DFT results

Task: estimate the DFT (PBEsol) result for Sn diffusion along the (11-22)[1-100] symmetric tilt grain boundary in hcp Ru (remark: the same calculation in r2SCAN missed its lab check).
Answer: E_seg relative to the most stable bulk Ru site (negative = bound) -0.58 eV